First-principles data

r2SCAN+rVV10 predicts that a Ni2Ge3O8(100) slab (#12) (slab thickness = 9.4 Å) has a valence band maximum below the vacuum level of 5.65 eV.

DFT-r2SCAN predicts that a slab cut parallel to the (001) plane of CsAuTe (thickness ≈ 14 Å, K substituted for the outermost Cs) has a valence band maximum below the vacuum level of 4.11 eV.

DFT-r2SCAN predicts that an ordered Cd0.5Hg0.5Te(100) slab (#62) (slab thickness = 11.6 Å) has a valence band maximum below the vacuum level of 5.38 eV.

DFT-r2SCAN gives a CsLiCd3O4(010) slab (#8) (slab thickness = 5.6 Å) a valence band maximum below the vacuum level of 4.58 eV.

DFT-PBEsol predicts that a ZrSnO4(100) slab (#119) (slab thickness = 5.9 Å) has a valence band maximum below the vacuum level of 6.39 eV.

DFT-r2SCAN gives the (110) surface plane of lithia (Li2O) (#225) (slab thickness = 4.9 Å) a valence band maximum below the vacuum level of 4.96 eV.

DFT-HSE06 gives the (11-20) surface plane of vanadium sesquisulfide (V2S3) (#167) (slab thickness = 8.4 Å) a valence band maximum below the vacuum level of 5.71 eV.

DFT-HSE06 predicts that a V2MoO6(101) slab (#136) (slab thickness = 8.1 Å) has a valence band maximum below the vacuum level of 5.61 eV.

r2SCAN+D3(BJ)-ATM predicts that a ScAgTe2(11-20) slab (#164) (slab thickness = 10.4 Å) has a valence band maximum below the vacuum level of 5.31 eV.

LAK gives a Rb4OBr2(100) slab (#139) (slab thickness = 8.1 Å) a valence band maximum below the vacuum level of 2.24 eV.

DFT-PBEsol gives the (11-20) surface plane of zirconium(IV) nitride (Zr3N4) (#166) (slab thickness = 6.8 Å) a valence band maximum below the vacuum level of 3.82 eV.

HISS gives a RhNbO4(001) slab (#13) (slab thickness = 7.7 Å) a valence band maximum below the vacuum level of 7.50 eV.

AM05 predicts that a Na2Cu2ZrS4(010) slab (#12) (slab thickness = 3.7 Å) has a valence band maximum below the vacuum level of 4.95 eV.

DFT-HSE06 gives the (100) surface of Ca2MgAsSb (Cmc21) (6.6 Å film) a valence band maximum below the vacuum level of 4.12 eV.

TASK predicts that the (110) surface of Ta2RuNiSn2 (I-42d) (4.3 Å film) has a valence band maximum below the vacuum level of 4.05 eV.

DFT-r2SCAN gives a SrBeAsH(11-20) slab (#156) (slab thickness = 9.9 Å) a valence band maximum below the vacuum level of 4.18 eV.